First-principles data

We ran r²SCAN+rVV10 on rescaled r²SCAN geometries on O trapped at a vacancy of C in W2C in P-31m (the lowest of the inequivalent C sites, O next to 4 W and 2 C) (remark: not checked against measurements; includes the vacancy's move to another kind of site) and found that its binding energy Eb between the vacancy and the O interstitial (zero-point vibrations omitted, positive if binding is favourable) is 0.71 eV and its zero-point-corrected vacancy binding energy E_bind of interstitial O (ZPE from r2SCAN, positive when binding is favorable) is 0.70 eV.